DFT results

With r2SCAN+rVV10, we obtain for the initially clean α-Al$_{2}$O$_{3}$(0001) surface after adsorption of 5.1 HBr molecules per nm² (1.37 nm² cell) (remark: from a provisional projection) an avg. ICOHP (Al–O back bonds, intact), before modification, surface Al binding 1 added Br of -6.94 eV and an ICOHP_avg,after of retained Al–O back bonds for surface Al coordinated by 1 added Br of -5.64 eV.
With r2SCAN, we obtain for NbRhP (Pnma) (axes b < a < c) a unit cell dimension a of 6.344 angstrom, a b lattice parameter of 3.748 angstrom and a unit-cell edge length c of 7.157 angstrom.
Calculations on the reaction Ir(CH$_{2}$CHCH)* → Ir* + CH$_{2}$CHCH* on Al/Ir-terminated IrAl(110) with optB88-vdW//rev-vdW-DF2 (remark: this method puts whole depositions too far uphill) yield a ΔE$_{r}$ (each adsorbed species calculated separately) of 0.86 eV.
Calculations on the reaction B-N + NH3 → B-NH2 + H-N of one molecule with one B-N bond in amorphous SiBCN network in which 8% of the atoms are hydrogen (simulation cell Si$_{28}$B$_{24}$N$_{54}$C$_{8}$H$_{10}$) (at one 1.48 Å bond picked for a low transition state, with the attacked B bonded to 2 N and 1 C, and the leaving N to 2 B and 1 Si at angles of 102° and 112° to the bond) with r2SCAN on r2SCAN+rVV10 geometries (remark: not checked against measurements; the glass is a bond-switching model; this glass's gap and easiest reactions may be those of defects) yield a reactant complex energy with respect to the isolated molecule and the empty glass of -0.22 eV.
With scalar-relativistic PBE0, we obtain for an isolated pair of neutral Cr and Kr atoms (lowest electronic state found, head-on collision, by centre-of-mass energy) (remark: not checked against measurements) a minimum internuclear distance at a collision energy of 1 eV of 2.277 angstrom, a minimum internuclear distance at a collision energy of 3 eV of 1.972 angstrom, a minimum internuclear distance at a collision energy of 10 eV of 1.642 angstrom, a minimum internuclear distance at a collision energy of 30 eV of 1.349 angstrom, a minimum internuclear distance at a collision energy of 100 eV of 1.051 angstrom and a minimum internuclear distance at a collision energy of 300 eV of 0.806 angstrom.
Calculations on the gas-phase DEA channel As(OH)$_{2}$ + e⁻ → As(OH) + OH⁻ with B2GP-PLYP-D3(BJ)//ωB97X-D3(BJ) (remark: not checked against measurements) yield an E$_{th}$ (thermochemical, 0 K) of 1.76 eV.
With r2SCAN, we obtain for an additional ruthenium atom in the amorphous TiO$_{2}$ matrix (charge +3, mean over cells' lowest sites) (remark: a learned potential made the glass) a Q$_{B}$(Ru) of 1.60 e and a total magnetization of 1 Bohr magnetons.
Calculations on substitutional zirconium on the magnesium site (Zr$_{\mathrm{Mg}}$) in periclase (magnesia) (charge +2, no free-carrier scattering, 1e20 defects/cm³) with HSE06 (partly with r2SCAN force constants) + T-matrix and Boltzmann transport (remark: the same calculation in r2SCAN missed its lab check on dopants that give free carriers) yield a ⟨τ$_{ph}$-def⁻¹⟩ at 2 THz (mass difference only) of 0.98 ns⁻¹, a ⟨τ$_{ph}$-def⁻¹⟩ at 3 THz (mass difference only) of 9.1 ns⁻¹, a ⟨τ$_{ph}$-def⁻¹⟩ at 4 THz (mass difference only) of 93 ns⁻¹, a ⟨τ$_{ph}$-def⁻¹⟩ at 6 THz (mass difference only) of 110 ns⁻¹, a ⟨τ$_{ph}$-def⁻¹⟩ at 8 THz (mass difference only) of 31 ns⁻¹ and a ⟨τ$_{ph}$-def⁻¹⟩ at 12 THz (mass difference only) of 20 ns⁻¹.